Simulation summary

high-pressure δ-vanadium pentoxide by r2SCAN -> static dielectric constant κ 91 [experiment: V2O5 (Pmmn): static permittivity = 13.84]
ZrSiO4 (zirconium silicate) (space group I4_1/amd), +4.5% biaxial strain in the (110) plane by r2SCAN -> static dielectric constant κ 15 [experiment: unstrained ZrSiO4 (zircon, I41/amd): static permittivity = 12.5]
alpha-rubidium azide by r2SCAN+D3(BJ)-ATM -> static dielectric constant κ 5
CdMgS2 (space group Pmn21), +1.2% uniaxial strain along [001] by r2SCAN+D3(BJ)-ATM -> static dielectric constant κ 7
ZnPb2Br5Cl (space group Cm) by PBEsol -> static dielectric constant κ 22
ilmenite cadmium metastannate (space group R-3), +0.75% uniaxial strain along [11-20] by PBEsol (remark: doubtful) -> static dielectric constant κ 13
NaRbBi2O4 (space group C2) by PBEsol -> static dielectric constant κ 11
In2TaNbO8 (space group P2), +1.5% biaxial strain in the (010) plane, other dimensions held by PBEsol -> static dielectric constant κ 21